A S dopant on a B site in Nb3B2 (space group P4/mbm) (1 out of 12) was studied in PBEsol, where its energy of substitution equals -0.03 eV.
AlZr4Hf (space group Amm2) was studied in rMS-RPBEl, where its formation energy from the elements equals -0.14 eV per atom.
A neutral Hf vacancy in AgInHfS4 (space group Imma) (56-atom cell) was studied in r2SCAN, where its mean radial displacement of the defect's first coordination shell (positive outward) equals 0.093 Å and its largest host-atom relaxation distance equals 0.198 Å.
Within rVV10, a neutral Se monovacancy (site 2 of 4) in Ga8TeSe4S3 (space group P3m1) (48 atoms per supercell, pure elements as reference) is found to have an E_f of 2.59 eV.